Calculated properties

1. orthorhombic TlCaCrF6 (space group Imma): r2SCAN+U magnetic moment per atom 0.33 μB per atom
2. monoclinic Cs3CeY2Te6 (space group C2/m): r2SCAN+rVV10 magnetic moment per atom 0.08 μB per atom
3. monoclinic CeY2PuSe4 (space group P2/m): DFT (r2SCAN) magnetic moment per atom 0.89 μB per atom
4. tetragonal Eu2CuN2 (space group I4/mmm): DFT (r2SCAN) magnetic moment per atom 2.60 μB per atom
5. monoclinic Cs2LaUSe4 (space group P2/m): r2SCAN+rVV10 magnetic moment per atom 0.38 μB per atom
6. monoclinic CrMn2Ru5 (space group Cm): DFT (r2SCAN) magnetic moment per atom 0.00 μB per atom
7. Fe4Co8Al3Si (space group R-3m): DFT (r2SCAN) magnetic moment per atom 1.31 μB per atom
8. orthorhombic Eu3O4Br (space group Cmcm): DFT (r2SCAN) magnetic moment per atom 2.25 μB per atom